DFT results

## GdInO3 (space group P63cm), carriers: electrons
HSE06 hybrid DFT results
remark: without spin-orbit coupling
electron mass in HSE06, in the lightest direction: 0.39 mₑ
electron mass in HSE06, in the heaviest direction: 0.42 mₑ
assured density-of-states mass of the electrons in HSE06: 0.31 mₑ
complexity factor of the electrons in HSE06: 0.7
assured complexity factor of the electrons in HSE06: 0.7
least vertical distance from the electrons' band to the next, near its edge, in HSE06: 0.92 eV